Relaxed structures from a DFT study of interstitial Ti at the perfect screw dislocation in Ge (Fd-3m)

They can include metastable forms and reference structures, such as a clean host or a free molecule. Learned potentials proposed many of the starting structures, and made any amorphous part.

The defect in the dipole's cell (Ge576Ti, charge +2, net moment 2 μB), relaxed in r2SCAN:
577
Lattice="21.2816 -19.7002 2.0054 20.7081 19.7002 -2.014 0 0 16.0607" pbc="T T T"
Ge 30.171 10.256 -1.002
Ge 27.839 9.482 -0.773
Ge 13.869 6.894 -0.658
Ge 13.876 9.352 -0.72
Ge 25.521 6.197 -0.562
Ge 16.192 10.195 -0.584
Ge 23.178 10.285 -0.566
Ge 16.2 12.657 -0.55
Ge 25.491 13.59 -0.606
Ge 18.556 6.136 -0.488
Ge 20.869 6.981 -0.478
Ge 20.861 9.441 -0.522
Ge 23.172 12.746 -0.514
Ge 18.512 13.502 -0.472
Ge 18.587 3.679 -0.343
Ge 18.498 15.959 -0.327
Ge 20.8 16.825 -0.309
Ge 20.731 19.28 -0.053
Ge 14.191 -0.475 0.048
Ge 16.449 0.379 -0.034
Ge 40.838 0.414 0.002
Ge 5.844 0.471 0.084
Ge 30.098 0.559 0.301
Ge 25.731 -3.664 0.406
Ge 14.115 -2.938 0.373
Ge 5.717 2.919 0.373
Ge 36.083 3.631 0.404
Ge 28.046 -2.799 0.577
Ge 33.729 2.852 0.577
Ge 8.05 3.667 0.629
Ge 11.826 -6.294 0.747
Ge 11.836 -3.875 0.668
Ge 8.046 6.145 0.733
Ge 30.446 -6.987 0.878
Ge 31.347 6.978 0.882
Ge 10.357 9.41 1.012
Ge 31.358 9.439 0.953
Ge 9.473 -6.984 1.085
Ge 10.361 6.944 1.091
Ge 32.772 -6.217 1.234
Ge 28.996 6.279 1.214
Ge 12.695 10.176 1.24
Ge 28.982 3.858 1.292
Ge 26.678 10.29 1.286
Ge 26.677 12.758 1.348
Ge 32.709 -3.748 1.39
Ge 7.067 -2.774 1.438
Ge 12.755 2.796 1.404
Ge 15.053 6.102 1.399
Ge 17.367 9.397 1.442
Ge 24.352 9.472 1.423
Ge 15.015 13.452 1.445
Ge 22.043 6.168 1.537
Ge 17.372 6.938 1.491
Ge 24.357 7.013 1.457
Ge 19.683 10.24 1.485
Ge 19.676 12.698 1.532
Ge 21.988 13.545 1.519
Ge 4.754 -3.642 1.563
Ge 26.703 2.924 1.586
Ge 15.072 3.641 1.55
Ge 35.189 -2.952 1.659
Ge 10.756 -0.568 1.673
Ge 19.761 2.857 1.7
Ge 22.066 3.709 1.676
Ge 21.96 16.001 1.667
Ge 35.036 -0.45 1.896
Ge 26.639 0.462 1.906
Ge 17.541 -0.453 2.035
Ge 24.379 -0.397 1.987
Ge 2.303 0.442 1.988
Ge 12.973 0.368 1.963
Ge 19.841 0.404 1.98
Ge 37.355 0.39 1.986
Ge 6.978 -0.34 2.115
Ge 20.049 -16.832 2.275
Ge 22.355 -15.981 2.297
Ge 22.228 -3.7 2.3
Ge 17.593 -2.91 2.276
Ge 24.531 -2.842 2.347
Ge 22.323 -13.523 2.433
Ge 19.951 -7.001 2.438
Ge 22.266 -6.157 2.448
Ge 15.286 -3.755 2.382
Ge 37.262 2.838 2.364
Ge 4.549 3.74 2.387
Ge 17.66 -12.762 2.478
Ge 24.638 -12.686 2.511
Ge 17.646 -10.3 2.529
Ge 24.631 -10.226 2.544
Ge 19.966 -9.46 2.484
Ge 15.3 -6.211 2.523
Ge 15.334 -13.597 2.573
Ge 26.947 -6.927 2.619
Ge 10.626 -2.892 2.614
Ge 12.985 -9.493 2.737
Ge 26.949 -9.385 2.686
Ge 12.988 -7.043 2.742
Ge 29.302 -3.666 2.698
Ge 32.518 3.681 2.711
Ge 29.286 -6.138 2.822
Ge 9.202 3.005 2.763
Ge 32.539 6.144 2.82
Ge 9.107 0.596 3.048
Ge 30.099 0.598 2.951
Ge 30.174 10.27 3.02
Ge 8.3 -6.128 3.164
Ge 30.178 3.01 3.225
Ge 11.55 6.109 3.171
Ge 33.979 -7.07 3.252
Ge 8.317 -3.654 3.283
Ge 11.555 3.639 3.315
Ge 27.843 7.021 3.287
Ge 13.867 9.39 3.302
Ge 27.845 9.481 3.273
Ge 31.602 -2.896 3.414
Ge 13.874 6.924 3.364
Ge 16.192 10.204 3.433
Ge 23.174 10.277 3.447
Ge 25.487 13.577 3.396
Ge 18.548 6.129 3.524
Ge 25.522 6.203 3.461
Ge 20.864 6.975 3.533
Ge 20.858 9.434 3.49
Ge 16.191 12.663 3.472
Ge 23.169 12.736 3.498
Ge 18.503 13.512 3.546
Ge 3.553 -2.837 3.633
Ge 16.264 2.817 3.617
Ge 25.537 3.746 3.589
Ge 36.319 -3.794 3.671
Ge 38.616 -2.904 3.698
Ge 23.235 2.894 3.705
Ge 18.575 3.669 3.667
Ge 18.482 15.97 3.694
Ge 20.786 16.828 3.709
Ge 38.556 -0.449 3.949
Ge 27.963 -0.341 3.863
Ge 3.386 -0.393 3.986
Ge 21.006 -0.421 4.017
Ge 16.309 0.371 3.987
Ge 23.29 0.44 3.984
Ge 33.952 0.386 4.015
Ge 40.856 0.408 3.992
Ge 20.706 19.281 3.991
Ge 13.991 -0.49 4.098
Ge 5.643 0.459 4.066
Ge 23.527 -16.806 4.277
Ge 18.873 -16.022 4.319
Ge 18.761 -3.731 4.301
Ge 21.066 -2.875 4.277
Ge 31.747 -0.564 4.324
Ge 18.789 -6.188 4.439
Ge 25.735 -3.645 4.417
Ge 14.112 -2.938 4.386
Ge 5.716 2.921 4.391
Ge 36.07 3.653 4.436
Ge 18.836 -13.561 4.464
Ge 25.808 -13.504 4.521
Ge 21.153 -12.719 4.452
Ge 21.14 -10.258 4.494
Ge 23.459 -9.418 4.536
Ge 16.475 -7.026 4.518
Ge 23.448 -6.956 4.482
Ge 28.049 -2.774 4.539
Ge 14.166 -12.778 4.631
Ge 16.48 -9.485 4.553
Ge 25.768 -6.111 4.58
Ge 11.78 -3.687 4.644
Ge 33.749 2.816 4.589
Ge 28.13 -12.691 4.695
Ge 14.165 -10.323 4.695
Ge 28.126 -10.234 4.71
Ge 11.781 -6.165 4.749
Ge 7.994 3.857 4.686
Ge 8.002 6.276 4.763
Ge 30.461 -6.997 4.897
Ge 31.349 6.969 4.896
Ge 30.456 -9.457 4.967
Ge 10.364 9.421 5.028
Ge 31.354 9.432 4.967
Ge 9.467 -6.964 5.111
Ge 10.357 6.961 5.1
Ge 32.816 -6.311 5.241
Ge 29.038 6.158 5.247
Ge 32.827 -3.893 5.339
Ge 12.693 10.198 5.285
Ge 26.66 10.315 5.3
Ge 7.078 -2.816 5.42
Ge 29.031 3.679 5.355
Ge 15.052 6.088 5.412
Ge 24.346 9.472 5.439
Ge 26.66 12.77 5.367
Ge 12.765 2.758 5.451
Ge 17.371 6.931 5.508
Ge 24.347 7.013 5.473
Ge 17.368 9.394 5.455
Ge 19.685 10.238 5.498
Ge 19.68 12.699 5.541
Ge 15.014 13.477 5.469
Ge 21.995 13.548 5.531
Ge 4.76 -3.663 5.565
Ge 35.093 -2.927 5.624
Ge 26.702 2.925 5.605
Ge 15.081 3.62 5.57
Ge 22.034 6.172 5.55
Ge 9.075 0.549 5.688
Ge 19.753 2.858 5.71
Ge 22.057 3.714 5.686
Ge 21.967 16.008 5.675
Ge 35.194 -0.462 5.918
Ge 26.825 0.477 5.891
Ge 17.536 -0.457 5.998
Ge 6.86 -0.388 5.979
Ge 24.508 -0.389 5.999
Ge 19.819 0.404 5.965
Ge 37.452 0.385 6.009
Ge 12.856 0.324 6.127
Ge 2.297 0.438 6.057
Ge 20.053 -16.84 6.286
Ge 22.359 -15.992 6.307
Ge 22.242 -3.69 6.319
Ge 17.584 -2.91 6.281
Ge 22.329 -13.533 6.447
Ge 15.281 -3.76 6.4
Ge 24.554 -2.835 6.369
Ge 37.285 2.829 6.364
Ge 4.545 3.739 6.4
Ge 17.661 -12.751 6.497
Ge 24.644 -12.692 6.525
Ge 17.651 -10.292 6.546
Ge 19.969 -9.452 6.502
Ge 19.957 -6.994 6.457
Ge 15.3 -6.216 6.529
Ge 22.273 -6.149 6.465
Ge 15.341 -13.586 6.601
Ge 24.63 -10.234 6.558
Ge 26.944 -6.956 6.626
Ge 9.204 2.872 6.63
Ge 12.978 -9.492 6.722
Ge 26.956 -9.421 6.692
Ge 12.978 -7.032 6.706
Ge 29.26 -3.667 6.674
Ge 32.501 3.651 6.72
Ge 29.267 -6.137 6.822
Ge 10.629 -3.021 6.777
Ge 32.523 6.125 6.834
Ge 31.722 -0.614 6.958
Ge 30.17 10.26 7.032
Ge 10.728 -0.612 7.062
Ge 8.279 -6.124 7.19
Ge 31.605 -3.024 7.246
Ge 11.53 6.104 7.178
Ge 33.979 -7.047 7.307
Ge 8.278 -3.656 7.332
Ge 11.514 3.631 7.298
Ge 27.832 7.033 7.254
Ge 13.874 9.356 7.309
Ge 27.838 9.483 7.258
Ge 30.193 2.883 7.379
Ge 13.868 6.897 7.373
Ge 16.191 10.197 7.447
Ge 25.491 13.589 7.424
Ge 18.557 6.135 7.541
Ge 25.52 6.198 7.469
Ge 20.861 9.44 7.508
Ge 23.178 10.285 7.464
Ge 16.196 12.658 7.472
Ge 23.171 12.746 7.516
Ge 36.291 -3.766 7.602
Ge 3.572 -2.841 7.638
Ge 16.283 2.824 7.643
Ge 25.528 3.742 7.608
Ge 20.87 6.981 7.552
Ge 18.508 13.504 7.56
Ge 38.589 -2.906 7.723
Ge 23.223 2.894 7.712
Ge 18.588 3.678 7.687
Ge 18.488 15.962 7.692
Ge 20.792 16.825 7.719
Ge 33.85 0.341 7.866
Ge 38.541 -0.454 8.003
Ge 3.527 -0.393 8.007
Ge 20.976 -0.421 8.006
Ge 27.845 -0.384 8.022
Ge 16.45 0.379 7.996
Ge 23.275 0.438 7.95
Ge 40.822 0.409 8.033
Ge 20.728 19.28 7.972
Ge 14.193 -0.474 8.078
Ge 5.845 0.471 8.115
Ge 23.519 -16.805 8.303
Ge 18.88 -16.016 8.33
Ge 18.75 -3.727 8.31
Ge 21.054 -2.875 8.283
Ge 30.06 0.557 8.309
Ge 25.741 -3.667 8.436
Ge 14.116 -2.937 8.403
Ge 5.717 2.919 8.403
Ge 36.075 3.632 8.43
Ge 18.843 -13.559 8.475
Ge 25.81 -13.503 8.545
Ge 21.157 -12.719 8.462
Ge 21.142 -10.261 8.507
Ge 23.459 -9.421 8.549
Ge 16.464 -7.028 8.534
Ge 23.446 -6.963 8.497
Ge 18.779 -6.186 8.452
Ge 14.148 -12.768 8.648
Ge 16.473 -9.487 8.569
Ge 25.765 -6.128 8.589
Ge 28.057 -2.813 8.577
Ge 33.759 2.771 8.558
Ge 14.146 -10.301 8.708
Ge 11.837 -3.875 8.698
Ge 8.05 3.667 8.659
Ge 28.123 -12.67 8.762
Ge 28.123 -10.217 8.754
Ge 11.827 -6.294 8.778
Ge 8.046 6.146 8.762
Ge 30.456 -6.981 8.899
Ge 31.347 6.979 8.912
Ge 30.459 -9.448 8.981
Ge 10.358 9.411 9.039
Ge 31.358 9.439 8.984
Ge 9.473 -6.981 9.117
Ge 10.361 6.944 9.122
Ge 28.995 6.283 9.247
Ge 32.771 -6.185 9.258
Ge 28.982 3.863 9.325
Ge 12.694 10.181 9.271
Ge 26.678 10.291 9.318
Ge 32.77 -3.711 9.366
Ge 12.755 2.796 9.434
Ge 15.054 6.102 9.428
Ge 26.677 12.759 9.379
Ge 7.068 -2.775 9.469
Ge 17.373 6.936 9.522
Ge 24.357 7.013 9.488
Ge 17.368 9.395 9.469
Ge 24.352 9.472 9.454
Ge 19.683 10.239 9.515
Ge 15.012 13.449 9.475
Ge 21.989 13.545 9.549
Ge 4.754 -3.643 9.593
Ge 35.091 -2.927 9.591
Ge 26.702 2.927 9.615
Ge 15.073 3.641 9.58
Ge 22.043 6.168 9.568
Ge 19.677 12.697 9.559
Ge 10.757 -0.568 9.703
Ge 19.76 2.857 9.731
Ge 22.065 3.708 9.707
Ge 21.958 16.001 9.693
Ge 34.998 -0.481 9.883
Ge 26.62 0.465 9.93
Ge 24.365 -0.396 10.019
Ge 2.301 0.441 10.018
Ge 12.974 0.368 9.993
Ge 19.841 0.403 10.011
Ge 37.313 0.385 10.011
Ge 17.541 -0.454 10.065
Ge 6.979 -0.341 10.145
Ge 20.046 -16.837 10.304
Ge 22.352 -15.983 10.327
Ge 22.22 -3.702 10.326
Ge 17.593 -2.91 10.306
Ge 15.286 -3.755 10.412
Ge 24.52 -2.843 10.362
Ge 37.263 2.832 10.383
Ge 4.549 3.74 10.417
Ge 22.322 -13.525 10.463
Ge 17.658 -12.762 10.507
Ge 24.637 -12.687 10.54
Ge 19.964 -9.461 10.513
Ge 19.949 -7.002 10.468
Ge 22.262 -6.158 10.475
Ge 15.337 -13.6 10.601
Ge 17.647 -10.301 10.559
Ge 24.63 -10.227 10.573
Ge 26.945 -6.929 10.645
Ge 15.301 -6.211 10.553
Ge 10.627 -2.892 10.644
Ge 26.948 -9.386 10.714
Ge 29.299 -3.663 10.711
Ge 32.539 3.654 10.692
Ge 12.985 -9.493 10.767
Ge 12.988 -7.044 10.772
Ge 29.284 -6.134 10.838
Ge 9.203 3.005 10.793
Ge 32.543 6.122 10.837
Ge 30.081 0.597 10.946
Ge 30.174 10.269 11.05
Ge 9.107 0.596 11.078
Ge 8.3 -6.127 11.195
Ge 30.193 3.006 11.245
Ge 11.55 6.108 11.2
Ge 33.975 -7.063 11.265
Ge 8.317 -3.654 11.314
Ge 11.555 3.638 11.345
Ge 27.843 7.022 11.318
Ge 13.867 9.387 11.328
Ge 27.845 9.482 11.305
Ge 31.613 -2.902 11.392
Ge 13.874 6.922 11.394
Ge 25.487 13.577 11.427
Ge 36.321 -3.789 11.539
Ge 25.522 6.203 11.493
Ge 20.858 9.433 11.52
Ge 16.194 10.198 11.462
Ge 23.175 10.277 11.477
Ge 16.196 12.657 11.49
Ge 23.17 12.736 11.528
Ge 16.264 2.816 11.647
Ge 25.537 3.746 11.619
Ge 18.549 6.128 11.554
Ge 20.864 6.974 11.563
Ge 18.506 13.509 11.576
Ge 38.613 -2.903 11.729
Ge 3.552 -2.837 11.662
Ge 23.234 2.895 11.737
Ge 18.576 3.668 11.698
Ge 18.486 15.969 11.714
Ge 20.79 16.828 11.738
Ge 27.951 -0.329 11.883
Ge 3.386 -0.394 12.014
Ge 38.552 -0.444 11.955
Ge 16.31 0.37 12.018
Ge 23.285 0.441 12.018
Ge 33.95 0.395 12.002
Ge 40.854 0.409 12.018
Ge 20.707 19.282 12.016
Ge 13.991 -0.491 12.128
Ge 21.003 -0.421 12.05
Ge 5.643 0.459 12.096
Ge 23.527 -16.806 12.306
Ge 18.869 -16.023 12.347
Ge 18.76 -3.732 12.331
Ge 21.064 -2.876 12.305
Ge 31.747 -0.583 12.288
Ge 25.704 -3.652 12.434
Ge 14.113 -2.939 12.417
Ge 5.715 2.921 12.421
Ge 18.834 -13.563 12.492
Ge 21.151 -12.72 12.481
Ge 21.137 -10.26 12.523
Ge 16.474 -7.028 12.548
Ge 23.441 -6.96 12.51
Ge 18.788 -6.189 12.469
Ge 28.005 -2.767 12.515
Ge 36.074 3.653 12.455
Ge 25.808 -13.503 12.55
Ge 16.479 -9.487 12.582
Ge 23.456 -9.421 12.564
Ge 25.76 -6.117 12.602
Ge 33.752 2.819 12.598
Ge 14.165 -12.782 12.656
Ge 28.131 -12.691 12.725
Ge 14.164 -10.327 12.724
Ge 28.126 -10.233 12.738
Ge 11.78 -3.687 12.675
Ge 7.994 3.856 12.716
Ge 11.782 -6.166 12.78
Ge 8.001 6.275 12.793
Ge 30.458 -6.994 12.913
Ge 31.354 6.957 12.915
Ge 30.459 -9.458 12.995
Ge 31.356 9.424 12.994
Ge 9.467 -6.965 13.142
Ge 10.357 6.958 13.13
Ge 10.363 9.419 13.057
Ge 32.82 -6.322 13.273
Ge 29.041 6.154 13.275
Ge 12.695 10.187 13.315
Ge 26.66 10.315 13.331
Ge 32.8 -3.898 13.361
Ge 29.038 3.673 13.374
Ge 15.052 6.086 13.442
Ge 26.66 12.771 13.398
Ge 7.078 -2.816 13.45
Ge 12.765 2.757 13.482
Ge 17.372 6.93 13.538
Ge 24.347 7.013 13.504
Ge 17.369 9.392 13.485
Ge 24.346 9.472 13.47
Ge 19.686 10.237 13.528
Ge 15.017 13.446 13.492
Ge 4.76 -3.663 13.595
Ge 35.186 -2.962 13.561
Ge 26.707 2.925 13.633
Ge 15.081 3.619 13.6
Ge 22.034 6.171 13.581
Ge 19.683 12.697 13.571
Ge 21.997 13.548 13.561
Ge 9.075 0.549 13.718
Ge 19.752 2.858 13.742
Ge 22.057 3.714 13.718
Ge 21.97 16.008 13.705
Ge 35.225 -0.373 13.908
Ge 26.829 0.477 13.922
Ge 17.535 -0.457 14.03
Ge 6.86 -0.388 14.009
Ge 24.51 -0.387 14.031
Ge 19.817 0.403 13.998
Ge 37.497 0.41 14.036
Ge 2.299 0.438 14.085
Ge 12.856 0.323 14.157
Ge 20.054 -16.838 14.313
Ge 22.36 -15.992 14.337
Ge 22.238 -3.69 14.349
Ge 17.585 -2.911 14.312
Ge 15.281 -3.76 14.431
Ge 24.548 -2.833 14.397
Ge 37.292 2.848 14.389
Ge 4.545 3.739 14.43
Ge 22.328 -13.533 14.476
Ge 17.661 -12.751 14.525
Ge 19.968 -9.452 14.532
Ge 19.956 -6.994 14.488
Ge 22.272 -6.149 14.496
Ge 15.341 -13.586 14.628
Ge 24.643 -12.694 14.555
Ge 17.65 -10.292 14.576
Ge 24.626 -10.236 14.587
Ge 15.3 -6.218 14.56
Ge 26.954 -9.429 14.722
Ge 12.978 -7.034 14.736
Ge 26.927 -6.964 14.653
Ge 29.111 -3.698 14.669
Ge 9.204 2.871 14.661
Ge 32.5 3.651 14.734
Ge 12.979 -9.494 14.751
Ge 29.259 -6.166 14.848
Ge 10.629 -3.021 14.808
Ge 31.672 -0.652 14.906
Ge 32.526 6.128 14.863
Ge 10.727 -0.613 15.092
Ge 8.279 -6.125 15.22
Ge 11.53 6.103 15.208
Ge 33.977 -7.056 15.336
Ge 31.448 -3.122 15.285
Ge 11.514 3.63 15.329
Ge 27.833 7.031 15.282
Ge 8.278 -3.656 15.362
Ge 30.198 2.882 15.402
Ge 36.351 -3.803 15.638
Ti 33.905 -2.161 15.616
Ge 25.532 3.74 15.637
Ge 3.574 -2.84 15.668
Ge 16.282 2.824 15.674
Ge 23.226 2.893 15.742
Ge 38.626 -2.895 15.759
Ge 33.885 0.444 15.895
Ge 3.527 -0.392 16.037
Ge 20.979 -0.421 16.038
Ge 38.558 -0.446 16.034
Ge 23.279 0.437 15.983
Ge 27.87 -0.376 16.051
Ge 23.52 -16.805 16.332
Ge 18.752 -3.726 16.343
Ge 21.057 -2.874 16.317
Ge 18.89 -16.006 16.359
Ge 18.846 -13.552 16.504
Ge 21.16 -12.715 16.493
Ge 21.143 -10.258 16.537
Ge 23.446 -6.961 16.528
Ge 18.78 -6.185 16.484
Ge 25.81 -13.503 16.575
Ge 16.474 -9.487 16.599
Ge 23.461 -9.419 16.58
Ge 16.464 -7.028 16.565
Ge 25.767 -6.126 16.623
Ge 14.151 -12.769 16.676
Ge 14.146 -10.3 16.738
Ge 28.123 -12.672 16.792
Ge 28.12 -10.219 16.786
Ge 30.459 -9.455 17.012
